First-principles data

ordered Ga₀.₂Al₀.₈As [R3m, no. 160] by HSE06 => V/N 23 Å3/atom
LiCoPd2 [P-6m2], double counting: fixed, bands: r2scan, kelvin: 600 by r2SCAN+DMFT at 600 K with a fixed double counting, paramagnetic, with an assumed rate for phonons => ρ(T = 600 K) calculated within DMFT 71 uOhm cm, thermopower at 600 K from DMFT -22 μV K⁻¹
Ga₄Au₃NaS₈ [C2, no. 5] by r2SCANh => V/N 24 Å3/atom
Sr2AlWO6 [Fm-3m] by r2SCAN+rVV10 => ħω_p,a 2.19 eV, unscreened plasma frequency along b 2.19 eV, c-axis plasma frequency 2.19 eV, ωp (maximum over directions) 2.19 eV